First-principles data

The (11-20) surface of SrBeAsH (P3m1) (7.9 Å film) was studied in r2SCAN+D3(BJ), where its surface formation energy equals 1.00 J m⁻².
Sr2Pd4P3 (I-4m2) was studied in PET-OMat-S (machine-learned potential) (remark: without LO-TO splitting), where its ω_max(Γ) equals 328 1/cm.
Cu_{i}^{×} in In6AlAs5Sb2 (P1) (28-atom simulation cell, with respect to the elemental phases) was studied in DFT-r2SCAN (remark: doubtful), where its E_f equals 1.72 eV.
TaTiMoPt (I4/mmm) was studied in DFT-HSE06, where its V/N equals 16.1 Å^3/atom.